DFT results

Crystal & System & Functional & Remark & ΔBE(C 1s) vs. C bonded to 3 H and In in InMe3(g) [eV] & Initial-state part of the C 1s shift (relative to C bonded to 3 H and In in gaseous InMe3) [eV] & Final-state (screening) part of the C 1s shift (relative to C bonded to 3 H and In in gaseous InMe3) [eV] \\
\hline
Cl-terminated Si(100)-(2×1) (one Cl per dimer atom) & C atom (in CH3; bonded to 3 H, and to Si of the surface) of reacted InMe3 (split into C2H6ClIn (with Cl from the slab, with no bond to the surface) and CH3 (on Si)), 0.85 nm⁻² coverage & r2SCAN ΔSCF on r2SCAN+rVV10 geometries & not checked against measurements; other products may be lower & 0.07 & 1.72 & -1.65 \\